Computed values

According to DFT (r2SCAN), Zr3Nb3CN5 (space group Cm) (on the lattice of Ta3Nb3CN5) has a near-Fermi-level density of states (DOS, window half-width ≈ 0.4 eV) of 0.333 states/eV per atom.
At the PBEsol+D3(BJ) level, antimony triiodide (SbI₃) (space group R3̄, No. 148) (cell parameters taken from AsI₃) shows a directionally averaged hole effective mass (harmonic mean) of 0.912 mₑ.
At the DFT (r2SCAN) level, GeSiCSn (space group R3m, No. 160) (remark: doubtful: it includes the strain energy of another functional's geometry) shows a ΔHf of 0.49 eV/atom.
According to DFT-PBE, CoNi₃Si₈ (space group Pm3̄m, No. 221) (remark: doubtful) has a near-Fermi-level density of states (DOS, window half-width ≈ 0.4 eV) of 0.188 states/eV per atom.
At the SevenNet-l3i5 (machine-learned potential) level, Li₆CSe (space group P6̄m2, No. 187) (pressurized to 6 GPa) shows a volume per atom of 12.4 Å3/atom.
At the DFT-PBE level, Cs₃Rb₂Br₂I₃ (space group I4/mmm, No. 139) (uniaxial strain ∥ [001]: +2.4%) shows a directionally averaged hole effective mass (harmonic mean) of 1.138 mₑ, a strain energy of 2.517 meV per atom and a uniaxial stress σ (positive in tension) of 0.639 GPa.
According to DFT-PBEsol, Sr₂HfTiO₆ (space group Pmm2, No. 25) (under biaxial strain of +1.5% in the (100) plane) has a volume per atom of 13.2 Å3/atom.
At the PW91 level, Co₂Pt₂PdNi (space group C2/m, No. 12) shows a near-Fermi-level density of states (DOS, window half-width ≈ 0.2 eV) of 1.088 states/eV per atom, a spin polarization near EF of -59.50 % and a maximum site-projected spin moment of 1.926 μB.
According to rev-vdW-DF2, Se₅S (space group P1, No. 1) (uniaxial strain ∥ [001]: +1%) has a volume per atom of 25.1 Å3/atom.
At the DFT-PBE level, In₄PAs₂Sb (space group Pmm2, No. 25) (remark: doubtful) shows a Debye temperature from elastic wave velocities of 231.1 K.
According to DFT-PBE, WC-type VN (space group P-6m2) has an average vF of 2.496 10⁵ m/s.
At the rSCAN level, HfV4S5Se5 (space group P3m1) shows a net magnetization of 0.28 μB per atom.